Computed values

Formula, Space group, Functional, Enthalpy of mixing ΔH_mix from the C2/m end members GaSbO4 and AlSbO4 [meV per atom]
monoclinic ordered Al0.5Ga0.5SbO4, No. 8, DFT (PBEsol), 3.164